{"compound": "wurtzite AlN", "system": "Ta on the Al site (Ta_Al), charge 0, spin 1, about C3v symmetry, nucleus: Al with 4 N at 1.86 to 1.90 Å, 3.19 Å from the atom with the most spin, mean of 6 alike", "method": "DD-PBE0 on HSE06 geometries", "e²qQ/h of ²⁷Al [MHz]": -1.91, "N↑ − N↓ in the atom's Voronoi cell [electrons]": 0.014}
{"compound": "θ-Al2O3", "system": "defect pair of H at an interstitial site and Mg on the Al site (H_i–Mg_Al), charge +1, spin 1/2, on the Al site with 6 O at a mean 1.93 Å, about C1 symmetry, nucleus: Al with 4 O at 1.73 to 1.83 Å, 1.83 Å from the atom with the most spin", "method": "DD-PBE0 on HSE06 geometries", "remark": "HSE06, which gave the structure, may spread the hole too far", "e²qQ/h of ²⁷Al [MHz]": 10.5, "N↑ − N↓ in the atom's Voronoi cell [electrons]": -0.003}